Calculated properties

| compound | symmetry | system | method | volume [Å³ per atom] |
|---|---|---|---|---|
| AgGaTeS | Cc | - | r²SCAN+rVV10 | 25 |
| YGa₃Ge | #11 | no spin | r²SCAN | 20 |
| CrSn | #146 | - | r²SCAN | 20 |
| RhNb2O7 | C2221 | - | r²SCAN+rVV10 | 11 |
| CsKNaSb | P-3m1 | - | HSEsol | 40 |
| NiIn2O5 | R-3 | - | r²SCAN+U | 12 |
| LaGa3O3 | Pmma | - | r²SCAN | 18 |
| LiCuPO₄ | #14 | - | HSE | 10 |
| BiInTe | #11 | no spin | r²SCAN+rVV10 | 39 |
| Hf₃In₂Ga | #107 | - | r²SCAN | 21 |
| KBa₂Be₂(BC₄O₁₂)(CO₃)₂ | #5 | - | HSE | 13 |
| CuNiCoSnS₄ | #129 | - | r²SCAN+rVV10 | 19 |
| TaSi | Cmme | - | r²SCAN | 15 |
| ZnInPTe | #160 | - | r²SCAN+rVV10 | 27 |
| Y₂NiSiO₆ | #33 | - | r²SCAN+U | 12 |
| LaZnSiSb | P4/nmm | - | r²SCAN+rVV10 | 23 |